First-principles data

Compound & Space group & Theory & Theoretical Eg [eV] \\
\hline
CH4N2Te & Pnma & DD-RSH-CAM & 4.9 \\